{"compound": "CaAl₂As₂", "space_group": "R3̄m", "method": "r2SCAN", "bulk/shear modulus ratio": 1.45, "longitudinal sound velocity [km/s]": 5.94, "transverse elastic wave velocity v_t [km/s]": 3.56, "average elastic wave velocity v_m [km/s]": 3.94, "Debye temperature [K]": 411, "minimal lattice thermal conductivity (k_min) [W m⁻¹ K⁻¹]": 0.89}
{"compound": "La₃GeTe₂", "space_group": "Immm", "method": "r²SCAN+rVV10", "remark": "metallic, and in good metals electrons carry most of the heat", "bulk/shear modulus ratio": 1.77, "longitudinal sound velocity [km/s]": 4.08, "transverse elastic wave velocity v_t [km/s]": 2.31, "average elastic wave velocity v_m [km/s]": 2.57, "Debye temperature [K]": 239, "minimal lattice thermal conductivity (k_min) [W m⁻¹ K⁻¹]": 0.47}
{"compound": "MgPtSi", "space_group": "Pnma", "method": "r2SCAN", "remark": "metallic, and in good metals electrons carry most of the heat", "bulk/shear modulus ratio": 3.05, "longitudinal sound velocity [km/s]": 4.71, "transverse elastic wave velocity v_t [km/s]": 2.25, "average elastic wave velocity v_m [km/s]": 2.53, "Debye temperature [K]": 299, "minimal lattice thermal conductivity (k_min) [W m⁻¹ K⁻¹]": 0.81}
{"compound": "Ge(BF₄)₂", "space_group": "C2", "method": "r²SCAN+rVV10", "bulk/shear modulus ratio": 1.73, "longitudinal sound velocity [km/s]": 3.83, "transverse elastic wave velocity v_t [km/s]": 2.19, "average elastic wave velocity v_m [km/s]": 2.43, "Debye temperature [K]": 320, "minimal lattice thermal conductivity (k_min) [W m⁻¹ K⁻¹]": 0.89}
{"compound": "Zr₈Si", "space_group": "I4/mmm", "method": "r2SCAN", "remark": "metallic, and in good metals electrons carry most of the heat", "bulk/shear modulus ratio": 2.71, "longitudinal sound velocity [km/s]": 4.84, "transverse elastic wave velocity v_t [km/s]": 2.41, "average elastic wave velocity v_m [km/s]": 2.70, "Debye temperature [K]": 288, "minimal lattice thermal conductivity (k_min) [W m⁻¹ K⁻¹]": 0.69}
{"compound": "C₁₆H₂₂O₂", "space_group": "P1̄", "method": "r²SCAN+rVV10", "bulk/shear modulus ratio": 1.95, "longitudinal sound velocity [km/s]": 3.86, "transverse elastic wave velocity v_t [km/s]": 2.13, "average elastic wave velocity v_m [km/s]": 2.37, "Debye temperature [K]": 350, "minimal lattice thermal conductivity (k_min) [W m⁻¹ K⁻¹]": 1.1}
{"compound": "SrPd4Au2", "space_group": "I4/mmm", "method": "r2SCAN", "remark": "metallic, and in good metals electrons carry most of the heat", "bulk/shear modulus ratio": 3.26, "longitudinal sound velocity [km/s]": 3.85, "transverse elastic wave velocity v_t [km/s]": 1.80, "average elastic wave velocity v_m [km/s]": 2.02, "Debye temperature [K]": 229, "minimal lattice thermal conductivity (k_min) [W m⁻¹ K⁻¹]": 0.60}
{"compound": "Ba3ZnO", "space_group": "Pm-3m", "method": "r²SCAN+rVV10", "remark": "metallic, and in good metals electrons carry most of the heat", "bulk/shear modulus ratio": 2.24, "longitudinal sound velocity [km/s]": 3.24, "transverse elastic wave velocity v_t [km/s]": 1.72, "average elastic wave velocity v_m [km/s]": 1.92, "Debye temperature [K]": 180, "minimal lattice thermal conductivity (k_min) [W m⁻¹ K⁻¹]": 0.37}